Computed values

formula & case & functional & remark & result \\
\hline
(0001) face of beta-Si$_{3}$N$_{4}$ bearing 6.0 NH$_{2}$ and 6.0 NH species per square nanometre & C atom (in C12H30HfN3; bonded to 3 H and C; one of 6 alike) of the adsorbed product of the step N-H* + Hf(NEt2)4 → N-Hf(NEt2)3* + HNEt2, adsorbed at an areal density of 0.67/nm² & r²SCAN on r²SCAN+rVV10 geometries & the product may have lower forms & C Bader charge (ground state) -0.02 e; net Bader charge of the core-ionized carbon atom, core-hole charge included -1.10 e; Bader electrons gained by the adsorbate upon core-hole creation (overestimates the charge transfer) 0.12; peak-to-peak variation of the initial-state carbon 1s shift among like atoms 0.31 eV \\
(011) surface of Pca2_1 ZrO$_{2}$ & polar axis c, bare, lowest termination found, mean of both sides, with O²⁻ added on the polarization's positive face and O²⁻ taken off on its negative one & r²SCAN+rVV10 & not checked against measurements & surface energy 1.79 J/m² \\